Computed values

cubic Gd2Ru2O7 (gadolinium ruthenate) [Fd-3m]; r²SCAN; volume per atom: 12.2 A^3/atom
Sn3GeO5 [P21], interstitial Li; the study of a defect (r2SCAN, against HSE06's band edges); formation energy of the defect with the Fermi level at mid-gap, under growth conditions that favour it: 1.32 eV; energy to form the interstitial from its elemental reservoir at a mid-gap Fermi level: -0.86 eV
wurtzite-derived Mg2PN3; HSE06+D3; calculated minimum vertical gap between the valence and conduction bands: 5.89 eV; crystallographic density D_x: 3.23 g/cm^3; E_hull (compound itself excluded from the hull): -260 meV atom⁻¹
cubic PtGaGe [F-43m]; r²SCAN; crystallographic density D_x: 10.55 g/cm^3; E_hull (compound itself excluded from the hull): -1 meV atom⁻¹; E_coh per atom: 4.62 eV/atom; density of states at the Fermi energy: 0.31 per eV per atom